{"formula": "rhombohedral HfZr2MoC4", "sg": "R3m", "case": "neutral Zr on the Hf site (Zr_{Hf}), 32-atom cell, from the pure elements", "xc": "optB86b-vdW", "remark": "doubtful: it includes the strain energy of another functional's geometry", "formation energy E_f [eV]": 0.11}
{"formula": "tetragonal YPtAg2", "sg": "I4/mmm", "case": "neutral Pt on the Y site (Pt_{Y}), 36-atom cell, from the pure elements", "xc": "MACE-MPA-0 (machine-learned potential)", "formation energy E_f [eV]": 2.80}
{"formula": "hexagonal Ta5MoN6", "sg": "P-6", "case": "neutral Ta monovacancy (V_{Ta}) (site 1 of 4), 36-atom cell, from the pure elements", "xc": "PET-OMat-S (machine-learned potential)", "formation energy E_f [eV]": 3.14}
{"formula": "trigonal GaBPSb", "sg": "P3m1", "case": "neutral interstitial Ga (Ga_{i}), 36-atom cell, from the pure elements", "xc": "MACE-MPA-0 (machine-learned potential)", "formation energy E_f [eV]": 1.69}